{"compound": "Hf₂ZrPd₄Ge₂Si₂", "space_group": "No. 71", "method": "LDA", "remark": "doubtful: it includes the strain energy of another functional's geometry", "ΔEf [eV atom⁻¹]": -0.90}
{"compound": "W₂MoCo₃", "space_group": "No. 25", "method": "PET-OMat-S (machine-learned potential)", "ΔEf [eV atom⁻¹]": 0.13}
{"compound": "Mg₂MoO₄", "space_group": "No. 15", "method": "PET-OMat-S+D3(BJ) (machine-learned potential)", "remark": "without LO-TO splitting", "maximum zone-center phonon frequency (no LO-TO splitting) [cm^-1]": 746}
{"compound": "BaFeSeO6", "space_group": "C2", "system": "spins up-up-down-down", "method": "optPBE-vdW", "net spin moment [μ_B/atom]": 0.00}
{"compound": "V₃Zn", "space_group": "No. 221", "system": "AFM, alternating (111) planes", "method": "PBEsol", "crystal density [g/cm3]": 6.919, "average nearest-neighbor distance ⟨dNN⟩ [Å]": 2.646}
{"compound": "KBaHgSb", "space_group": "No. 129", "method": "HSE06", "median ħω of optical transitions [eV]": 2.417}
{"compound": "RbCaLuF₆", "space_group": "No. 174", "method": "HSE06", "calculated minimum direct band gap [eV]": 9.592}
{"compound": "Mg₃HfSe₂Br₆", "space_group": "No. 14", "method": "r2SCAN", "mh* (harmonic average over directions) [mₑ]": 1.347}